1. C–C scission C2(a) → 2 C(a) on the Rh(111) slab: r2SCAN+rVV10//rev-vdW-DF2 (remark: the same calculation in rev-vdW-DF2 missed its lab check; the slab's lower magnetic state isn't used) activation energy (Ea) relative to the adsorbed reactant state 0.97 eV
2. the reaction CH3CH2OH* → CH2CH2OH* + H* on Ru(0001) precovered with 1.3 PhEt per nm², 1.59 nm² cell, PhEt: ethylbenzene: RPBE//rev-vdW-DF2 (remark: the reactant is unbound in this method, so this means little) activation energy (Ea) relative to the adsorbed reactant state 1.38 eV